First-principles data

β-Si₃N₄(0001) with surface densities of 6.0 nm⁻² for NH₂ and 6.0 nm⁻² for NH, band of the twist of NH2 bonded to Hf and Si (mixed with the rock of NH2 bonded to Hf and Si; 2 modes per cell) at the reacting site after the step N-H* + Hf(OMe)4 → N-Hf(OMe)3* + MeOH, 1.5 nm² cell / PBEsol (remark: such values missed their lab check in r2SCAN+rVV10; the product may have lower forms) / intensity-weighted band center in the harmonic approximation: 922 cm⁻¹
c-silicon, fluorine interstitial defect next to a substitutional nitrogen dopant, charge 0, C1 but nearly Cs symmetry, local vibrational mode: the 2nd highest of 3 / HSE06 at r2SCAN's lattice / harmonic wavenumber for a supercell of 64 lattice sites with single-k-point sampling: 699 cm⁻¹
4H-silicon carbide [P6₃mc], interstitial carbon next to a substitutional phosphorus impurity at the silicon site, 4H polytype, charge +1, Cs symmetry, local vibrational mode: the 3rd highest of 4, an asymmetric Si-C-Si stretch / RPBE at r2SCAN's lattice (remark: the ground state's spin is unsure; may lie within the host's longitudinal optical band) / mode frequency (harmonic): 988 cm⁻¹
(101) surface of α-cristobalite SiO₂ with 4.9 Q³ silanols/nm², gain peak (mostly the O-H stretch of weakly hydrogen-bonded OH bonded to Si; the 2nd highest in wavenumber of 4 such) in the infrared difference spectrum (after less before, reacting groups only, field normal to the surface, 20 cm-1 line width) of the step O-H* + MoOCl4 → O-MoOCl3* + HCl, 1.6 nm² cell / r2SCAN+rVV10 (remark: such values missed their lab check in r2SCAN+rVV10; the product may have lower forms) / harmonic normal-mode frequency: 3749 cm⁻¹
wurtzite gallium nitride [P6₃mc], hydrogen interstitial defect next to a substitutional beryllium impurity at the gallium site, charge 0, C3v symmetry, local vibrational mode: the 4th highest of 5, in a phonon gap / r2SCAN (remark: its lab check passed, but had no case like this) / mode frequency (harmonic): 456 cm⁻¹ / harmonic vibrational frequency of the deuterated defect (H → D): 451 cm⁻¹ / harmonic frequency ω with nitrogen-15 substituted for one nitrogen-14 atom at a distance of 1.01 Å from the defect's hydrogen: 451 cm⁻¹
β-gallium oxide [C2/m], hydrogen interstitial defect next to a substitutional carbon impurity at the oxygen site, charge -1, at a 3-fold site of O, Cs symmetry, local vibrational mode: the 3rd highest of 4, a bend or wag of H across its bond to C / RPBE at r2SCAN's lattice / mode frequency (harmonic): 864 cm⁻¹
Ge(110) surface with all other sites capped by H, band of the umbrella of GeH3 bonded to Ge (one mode per cell) at the reacting site before the step GeH3* → GeH* + H2(g) (at two bonded surface atoms (Ge-GeH3 and Ge-H)), 1.4 nm² cell / PBEsol / harmonic normal-mode frequency: 731 cm⁻¹
ordered Hf₀.₅Zr₀.₅O₂ [Pc], hydrogen interstitial defect next to a vacant oxygen site, polar orthorhombic phase, Hf and Zr in alternate (001) planes, charge -2, at a 3-fold site of O, C1 symmetry, local vibrational mode: the 2nd highest of 2 / PBEsol at r2SCAN's lattice / mode frequency (harmonic): 1131 cm⁻¹
corundum (alumina), vacant aluminum site next to a substitutional nitrogen impurity at the oxygen site, charge +4, C1 symmetry, local vibrational mode: the highest of 3, mainly a stretch of O-N / PBEsol at r2SCAN's lattice (remark: its lab check passed, but had no case like this) / mode frequency (harmonic): 1555 cm⁻¹
(NH₂ + H)/AlN(101̄0) at full coverage (one NH₂ atop each surface Al, one H atop each surface N), band of the Al-N stretch of NH2 bonded to Al (mixed with the motion of the slab's own bonds; one mode per cell) at the reacting site after the step N-H* + SiMe3(NMe2) → N-SiMe3* + HNMe2, 0.9 nm² cell / PBEsol (remark: the product may have lower forms) / harmonic normal-mode frequency: 707 cm⁻¹
wurtzite zinc oxide, hydrogen interstitial defect next to a substitutional silver impurity at the zinc site, charge 0, Cs symmetry, local vibrational mode: the highest of 4, mainly a stretch of O-H / r2SCAN / mode frequency (harmonic): 3376 cm⁻¹ / harmonic vibrational frequency of the deuterated defect (H → D): 2455 cm⁻¹ / harmonic frequency ω with an O atom 0.98 Å away from the defect's H labeled as ¹⁸O instead of ¹⁶O: 3365 cm⁻¹
anatase TiO2 [I41/amd], interstitial H, charge +1, Cs symmetry, local vibrational mode: the highest of 2, mainly a stretch of O-H / PBEsol at r2SCAN's lattice / mode frequency (harmonic): 3409 cm⁻¹
hydroxylated m-HfO₂(1̄11) surface (OH coverage: 2.3 nm⁻² terminal, 2.3 nm⁻² bridging), band of the bend of OH bonded to two Hf (the higher in wavenumber of 2 such; 2 modes per cell) at the reacting site before the step O-H* + SiMe3(NMe2) → O-SiMe3* + HNMe2, 1.3 nm² cell / r2SCAN+rVV10 (remark: such values missed their lab check in r2SCAN+rVV10) / intensity-weighted band center in the harmonic approximation: 1084 cm⁻¹ / harmonic wavenumber ν̃ of the deuterated analogue (D instead of H): 786 cm⁻¹
gaseous GeFI2⁻, singlet, anion of: fluorodiiodogermyl radical / ωB97X-D3(BJ) / harmonic vibrational frequency of mode 1 of 6 (ascending order): 59 cm⁻¹ / harmonic vibrational frequency of mode 2 of 6 (ascending order): 134 cm⁻¹ / harmonic vibrational frequency of mode 3 of 6 (ascending order): 146 cm⁻¹ / harmonic vibrational frequency of mode 4 of 6 (ascending order): 207 cm⁻¹ / harmonic vibrational frequency of mode 5 of 6 (ascending order): 220 cm⁻¹ / harmonic vibrational frequency of mode 6 of 6 (ascending order): 589 cm⁻¹
zinc-blende AlAs [F-43m], interstitial H, charge +1, Cs but nearly C3v symmetry, local vibrational mode: the highest of 6, mainly a stretch of As-H / HSE06 at r2SCAN's lattice (remark: rough, as the stretch pulls hard on its neighbours) / harmonic wavenumber for a supercell of 64 lattice sites with single-k-point sampling: 2121 cm⁻¹